First-principles data

r2SCAN+rVV10//rev-vdW-DF2 run on splitting of chemisorbed COOH into adsorbed CO2 and a hydrogen adatom on Si-terminated MoSi2(112) with the tetragonal structure (remark: not checked against measurements) finished: ΔE_r (each adsorbed species calculated separately) = -0.83 eV
optB88-vdW//r2SCAN+rVV10 run on α-cristobalite SiO2(101) with 4.9 Q³ silanols per nm², reaction O-H* + Ru(EtCp)2 → O-Ru(EtCp)* + EtCpH (Ru(EtCp)2 = bis(ethylcyclopentadienyl)ruthenium) at a full inhibitor layer of (dimethylamino)trimethylsilane (bound by SiMe3(NMe2) + H* → SiC3H9* + C2H7N; 2.5 per nm²), less one molecule per cell,, A = 1.63 nm² per cell (remark: not checked against measurements; the separated products may be too high) finished: ΔE_rxn (separated reactants → separated products) = 1.65 eV
RPBE//rev-vdW-DF2 run on dissociation of cyclo[CH(SiH2)CHCHCHCH]* into cyclo[CH(SiH)CHCHCHCH]* and H* on the Si-terminated (011) surface of MnP-type RhSi (axes b < a < c) (remark: not checked against measurements) finished: ΔE_r (each adsorbed species calculated separately) = 0.05 eV
rev-vdW-DF2 run on reaction Ir(MeCp)(cod)* → Ir(cyclo[CCH2CH2CHCHCH2CH2CH])(MeCp)* + H* on Ir(211), cod: 1,5-cyclooctadiene (remark: this method puts whole depositions too far uphill) finished: ΔE_r (each adsorbed species calculated separately) = -1.44 eV